{"formula": "LaInTe2", "sg": "R-3m", "case": "(0001) surface", "xc": "r2SCAN+rVV10", "surface energy [J/m²]": 0.25}